DFT results

formula & symmetry & functional & remark & enthalpy of formation [eV per atom] \\
\hline
hafnium zirconium carbide (Hf$_3$ZrC$_2$) & Pm, monoclinic & revTPSS & doubtful: it includes the strain energy of another functional's geometry & -0.8 \\